r²SCAN+rVV10 run on BaBe8As2P4 [Immm, orthorhombic] finished: shear elastic modulus = 66 GPa, tensile modulus = 158 GPa
r²SCAN+rVV10 run on Pt2InAs [P-6m2, hexagonal] finished: shear elastic modulus = 32 GPa, tensile modulus = 91 GPa
r²SCAN+U run on Li2CoFeO4 [P2/m] finished: shear elastic modulus = 89 GPa, tensile modulus = 219 GPa
r²SCAN run on Sc2Ta2C3N [I4/mmm, tetragonal] finished: shear elastic modulus = 211 GPa, tensile modulus = 502 GPa
r²SCAN+rVV10 run on PtTeSe [R3m, rhombohedral] finished: shear elastic modulus = 20 GPa, tensile modulus = 51 GPa
r²SCAN run on Sc5Zr3N8 [R-3m, rhombohedral] finished: shear elastic modulus = 175 GPa, tensile modulus = 420 GPa
r²SCAN+U run on Cs12Cu5V6O24 [C2/m, monoclinic] finished: shear elastic modulus = 6 GPa, tensile modulus = 16 GPa
r²SCAN+rVV10 run on CuTeSeBr [P21/c, monoclinic] finished: shear elastic modulus = 12 GPa, tensile modulus = 30 GPa
r²SCAN+U run on Ni5HfO4(BO3)2 [Pnma, orthorhombic] finished: shear elastic modulus = 81 GPa, tensile modulus = 210 GPa
r²SCAN+U run on Sr2WO5 [P212121, orthorhombic] finished: shear elastic modulus = 51 GPa, tensile modulus = 131 GPa
r²SCAN run on Ir2S3 [Pbcn, orthorhombic] finished: shear elastic modulus = 107 GPa, tensile modulus = 269 GPa
r²SCAN+U run on Tm2CuFeO6 [P21/c, monoclinic] finished: shear elastic modulus = 64 GPa, tensile modulus = 172 GPa
r²SCAN+U run on VWO4 [P-421m] finished: shear elastic modulus = 94 GPa, tensile modulus = 250 GPa
r²SCAN run on Zn3Ti4N7 [R3, rhombohedral] finished: shear elastic modulus = 57 GPa, tensile modulus = 154 GPa
r²SCAN run on ZrF2 [P-1, triclinic] finished: shear elastic modulus = 35 GPa, tensile modulus = 91 GPa
r²SCAN run on CuB6Se2 [C2/c, monoclinic] finished: shear elastic modulus = 53 GPa, tensile modulus = 132 GPa
r²SCAN run on SrMg3Hg2 [P6/mmm] finished: shear elastic modulus = 20 GPa, tensile modulus = 52 GPa
r²SCAN run on NaBa4Ge2ON5 [P-1, triclinic] finished: shear elastic modulus = 22 GPa, tensile modulus = 60 GPa
r²SCAN+rVV10 run on K2HfTe2Cl [P63/mmc, hexagonal] finished: shear elastic modulus = 21 GPa, tensile modulus = 53 GPa
r²SCAN run on Be2ZnAs2 [P-4m2, tetragonal] finished: shear elastic modulus = 44 GPa, tensile modulus = 110 GPa
r²SCAN+rVV10 run on CsAlTiO4 [Pna21, orthorhombic] finished: shear elastic modulus = 21 GPa, tensile modulus = 53 GPa
r²SCAN run on Be2Si3C4 [P-4m2, tetragonal] finished: shear elastic modulus = 213 GPa, tensile modulus = 485 GPa
r²SCAN run on MgTe9 [C2] finished: shear elastic modulus = 12 GPa, tensile modulus = 31 GPa
r²SCAN run on MgZr4N6 [P-1] finished: shear elastic modulus = 114 GPa, tensile modulus = 284 GPa